Calculated properties

Tricarbonyl(1,3-cyclohexadiene)ruthenium adsorbed on a full inhibitor layer of (dimethylamino)trimethylsilane (bound by SiMe3(NMe2) + H* → SiC3H9* + C2H7N; 2.8 per nm²), less one molecule per cell, on a-SiO₂ slab with 4.1 surface OH per nm² (1.45 nm² cell) was studied in r²SCAN+rVV10 (remark: one patch of a glass that a learned potential made; the slab has a lower form), where its shortest distance from the molecule's H to the surface's O equals 2.35 Å, its height of the precursor's Ru above the undisturbed layer's top heavy atom equals 0.6 Å and its net Bader charge of the adsorbed molecule equals -0.01 e.